{"compound": "(1 0 0)-oriented Ca3Ni4Ge4 surface", "space_group": "No. 71", "system": "nonmagnetic calculation", "method": "r2SCAN", "work function φ [eV]": 3.69}
{"compound": "(11-23)-oriented Ca2Rh3Zn surface", "space_group": "No. 166", "method": "r2SCAN", "specific surface energy [J/m²]": 1.37}
{"compound": "(10-11)-oriented Hf2Mn3Ir surface", "space_group": "No. 166", "method": "r2SCAN", "specific surface energy [J/m²]": 2.19}
{"compound": "Ca3PtV12O32", "space_group": "No. 1", "method": "HSE06", "volume [A^3/atom]": 13.2}
{"compound": "(0 1 3)-oriented Zr3NiAs2 surface", "space_group": "No. 62", "system": "nonmagnetic calculation", "method": "r2SCAN", "work function φ [eV]": 3.82}
{"compound": "Ta2As4O15", "space_group": "P21", "method": "r2SCAN", "shear modulus [GPa]": 27, "Young's modulus [GPa]": 63}
{"compound": "Nb10C7", "space_group": "No. 12", "system": "beryllium interstitial", "method": "r2SCAN", "binding energy of a single interstitial Be atom [eV]": -0.34, "change in cell volume induced by one extra beryllium atom [Å^3]": 4.8, "ΔM_tot of the cell on adding one Be atom [Bohr magnetons]": 0.00}
{"compound": "W7Mo24Zn", "space_group": "No. 225", "system": "dilute solid solution of zinc", "method": "r2SCAN", "solution energy E_sol of the solute [eV]": 0.56, "dopant ΔH_sol at saturation [eV]": 0.66, "volume change per dopant atom [Å^3]": -2.0, "vacancy–solute binding energy Eb [eV]": 0.22}
{"compound": "CeAl2Ge2", "space_group": "No. 164", "method": "r²SCAN+rVV10", "remark": "the magnetic order is undecided", "maximum on-site magnetic moment [Bohr magnetons]": 1.00, "saturation magnetization [T]": 0.00, "magnitude of the spin polarisation P at the Fermi energy [%]": 0.00, "E(lowest non-FM order) − E(FM) [meV per magnetic atom]": -1}
{"compound": "InAlSb2", "space_group": "I-42d", "method": "HSE06", "calculated smallest direct gap [eV]": 1.24, "calculated band gap in the presence of spin-orbit coupling [eV]": 1.01}
{"compound": "Hf13Ti26C26N", "space_group": "No. 147", "system": "nonmagnetic calculation", "method": "r2SCAN", "density [g/cm³]": 7.59, "cohesive energy [eV per atom]": 7.07, "D(EF) [per eV per atom]": 0.55}
{"compound": "(1 0 3)-oriented HfNb2C2 surface", "space_group": "No. 71", "method": "r2SCAN", "work function φ [eV]": 3.85}
{"compound": "CdGaSbTe", "space_group": "No. 160", "system": "start: HSE06", "method": "GW (G0W0 from HSE06)", "calculated E_gap [eV]": 0.80}
{"compound": "Mn2Fe3Ga3", "space_group": "Pmmm", "method": "r2SCAN", "density [g/cm³]": 7.71, "energy relative to the most stable decomposition products [meV atom⁻¹]": 47, "cohesive energy [eV per atom]": 3.76, "D(EF) [per eV per atom]": 0.47}
{"compound": "La8Ti8NbSb7O48", "space_group": "No. 149", "method": "HSE06", "calculated E_gap [eV]": 4.75}
{"compound": "Zn15Sn16BSb32", "space_group": "P-4", "method": "PBEsol", "shear modulus [GPa]": 22, "Young's modulus [GPa]": 57}